Ir migration along the Σ5 (210)[001] symmetric tilt grain boundary in fcc Rh | DFT-r2SCAN (remark: this method missed its lab check) | energy change on segregation from the lowest-energy site in bulk Rh (negative if energetically favourable): -0.04 eV